DFT results

α-oxygen (-4.5% equibiaxial strain in (100), other strain components zero) was studied in DFT-LDA, where its maximum site-projected spin moment equals 0.806 μB.
Within SCAN+rVV10, MgPb4S5 in R-3m is found to have a directional harmonic mean hole mass ⟨1/mh*⟩⁻¹ of 0.184 m0.
Within optB88-vdW, MgIn2SiSn2 in Ibam, no. 72 is found to have a calculated energy gap of 0.00 eV.
Within HSE06 hybrid DFT, Fr3Na2AgSbP in R3m, no. 160 is found to have a calculated energy gap of 1.03 eV.
SiF4 in C2/c was studied in vdW-DF-C09, where its calculated smallest direct gap equals 8.146 eV.
Within DFT (PBEsol), PtNi2Ge4 in R-3m, no. 166 is found to have a cell volume per atom of 15.1 Å3/atom.
Within r2SCAN meta-GGA, Cu5Au5Sn2 in P2, no. 3 (at 2.5 GPa) is found to have a unit-cell edge length a of 5.378 angstrom, a unit-cell edge length b of 4.679 angstrom, a lattice constant c of 7.441 angstrom, a ρ_calc of 13.70 g cm⁻³, an average nearest-neighbor distance ⟨dNN⟩ of 2.694 angstrom and a shortest center-to-vertex distance in the Sn coordination polyhedron of 2.694 angstrom.
Ga2AlP3 in Cm, no. 8 (+2% (010) biaxial strain) was studied in PET-OMAD-S (machine-learned potential), where its strain energy Es equals 8.226 meV per atom and its mean in-plane stress (negative in compression) equals 3.189 GPa.